Computed values

HfNbSe₄ [C2/m, No. 12] by r2SCAN+rVV10 → unscreened free-carrier plasma energy ħω_p 3.24 eV, lowest of the three principal unscreened plasma energies 1.15 eV, lowest plasmon energy 20.05 eV, total solar absorptance of an opaque surface 62 %, daylight transmission at 10 nm thickness 53 %, hyperbolic bandwidth 0.40 eV
Ni₂Ru₂Rh [C2/m, No. 12] by r2SCAN → unscreened free-carrier plasma energy ħω_p 4.81 eV, lowest of the three principal unscreened plasma energies 3.97 eV, lowest plasmon energy 9.44 eV, −ε1/ε2 at 633 nm 0.73, total solar absorptance of an opaque surface 22 %, daylight transmission at 10 nm thickness 8 %
quadruple perovskite SmCu₃Mn₄O₁₂ [Im-3, No. 204] by r2SCAN+U → unscreened free-carrier plasma energy ħω_p 2.06 eV, total solar absorptance of an opaque surface 75 %, daylight transmission at 10 nm thickness 69 %, interband ε2 averaged over 800–2500 nm 2.0
CaAgAu₄In₂ [R-3m, No. 166] by r2SCAN → unscreened free-carrier plasma energy ħω_p 6.45 eV, lowest of the three principal unscreened plasma energies 5.45 eV, lowest plasmon energy 10.59 eV, −ε1/ε2 at 633 nm 1.5, total solar absorptance of an opaque surface 24 %, daylight transmission at 10 nm thickness 34 %
Sr2Rh4PtB4 [Fmmm] by r2SCAN → unscreened free-carrier plasma energy ħω_p 2.28 eV, lowest of the three principal unscreened plasma energies 1.82 eV, lowest plasmon energy 13.81 eV, −ε1/ε2 at 633 nm 0.16, total solar absorptance of an opaque surface 48 %, daylight transmission at 10 nm thickness 31 %
Sr4MgAg3 [Pmm2] by r2SCAN → unscreened free-carrier plasma energy ħω_p 3.76 eV, lowest of the three principal unscreened plasma energies 3.13 eV, lowest plasmon energy 4.40 eV, transparency bandwidth above the plasmon resonance 0.00 eV, −ε1/ε2 at 633 nm 1.4, total solar absorptance of an opaque surface 29 %
Zr₂CuIn [I4/mmm, No. 139] by r2SCAN → unscreened free-carrier plasma energy ħω_p 2.70 eV, lowest of the three principal unscreened plasma energies 2.62 eV, lowest plasmon energy 14.57 eV, total solar absorptance of an opaque surface 45 %, daylight transmission at 10 nm thickness 29 %, hyperbolic bandwidth 0.00 eV
Ti₃PtGa₂ [P4/mmm, No. 123] by r2SCAN → unscreened free-carrier plasma energy ħω_p 3.69 eV, lowest of the three principal unscreened plasma energies 2.48 eV, lowest plasmon energy 14.34 eV, total solar absorptance of an opaque surface 45 %, daylight transmission at 10 nm thickness 22 %, hyperbolic bandwidth 0.00 eV